{"formula": "Ga4NP2As", "sg": "P3m1, no. 156", "xc": "GFN1-xTB (tight binding)", "volume [Å³/atom]": 21}
{"formula": "IrSn2", "sg": "Fm-3m", "case": "+1.5% biaxial strain in the (110) plane", "xc": "MS2", "density of states within about 0.2 eV of the Fermi level [states/eV per atom]": 0.407, "mean Fermi velocity [10⁵ m/s]": 7.619, "energy relative to the unstrained cell [meV/atom]": 4.296, "mean in-plane stress, positive in tension [GPa]": 2.206}